{"formula": "B₂Mg₂O₁₂TeZr₂", "sg": "C2", "xc": "HSE06", "theoretical Eg (direct) [eV]": 5.40, "theoretical E_gap with SO coupling [eV]": 5.17}
{"formula": "As₃LiSi₂", "sg": "Cmc2₁", "xc": "LDA", "magnetic moment per atom [μ_B/atom]": 0.0}